Simulation summary

When an In atom (neighbours O at 2.12, 2.15, 2.17, 2.17 and 2.31 Å; nearest metal Zn at 3.09 Å; 4.99 Å from the defect) at an O vacancy (charge +1; the missing O was bonded to 2 In and 1 Ga; nearest metals Ga at 1.9 Å, In at 2.1 Å, In at 3.0 Å, Ga at 3.7 Å and Ga at 3.7 Å) in amorphous InGaZnO4 (a-InGaZnO4) is calculated with LAK on r2SCAN geometries (remark: not checked against measurements; a learned potential made the glass; it may ionize in a larger cell; the isotropic part lacks core polarization; this form is never the stable one in HSE06), the isotropic ¹¹⁵In hyperfine coupling is 181 MHz, the principal ¹¹⁵In hyperfine value (smallest in size) is 178 MHz, the principal ¹¹⁵In hyperfine value (middle in size) is 178 MHz and the principal ¹¹⁵In hyperfine value (largest in size) is 185 MHz.